Simulation summary

[HSE06+D3(BJ)] Si2HCl5 (P21/c), at 1 GPa: CBM effective mass = 1.94 m_e
[r2SCAN+rVV10] C2 Pb2 Sn1 (Imm2, no. 44): near-Fermi-level density of states (DOS, window half-width ≈ 0.2 eV) = 0.355 states/eV per atom